Calculated properties

tetragonal Au3Sc2Ca (space group P4/mmm, No. 123) was studied in r²SCAN, where its crystal density equals 9.661 g/cm³, its ⟨dNN⟩ equals 2.922 angstrom, its unit cell dimension a equals 3.438 angstrom, its c equals 10.48 angstrom and its average distance from the Au site to its first coordination shell equals 3.148 angstrom.

Within r²SCAN, tetragonal ordered Cs0.5Rb0.5HgBi (space group P4mm, No. 99) is found to have a crystal density of 7.317 g/cm³, a ⟨dNN⟩ of 3.317 angstrom, a unit cell dimension a of 5.253 angstrom, a c of 8.533 angstrom and an average of the 4 shortest interatomic distances from the Hg site of 3.089 angstrom.